Crystal  Symmetry  Method  Remark  Calculated density [g/cm³]
YbGa5  I4/mmm  r2SCAN  -  7.46
La6HfO12  R-3  r2SCAN  -  6.45
ZnFe2F6  P21/c  r2SCAN+U  -  4.23
Y3Mg3Cu2Ga  P-62m  r2SCAN  -  4.52
Ti5Rh6Sn  Immm  r2SCAN  -  8.97
VW2Se4S2  P3m1  r2SCAN+rVV10  -  7.27
Sc3Co2ZnIn3  P-6  r2SCAN  -  6.70
Ca2Zn6Ga  P-3m1  r2SCAN  elastically unstable  5.47
Na2BaFeV2O8  C2/m  r2SCAN+U  -  4.06
Mg2Ag5In5  Pmmm  r2SCAN  -  7.09
W3B2  Immm  r2SCAN  elastically unstable  16.3
HfSnGe2O7  C2  r2SCAN  -  6.18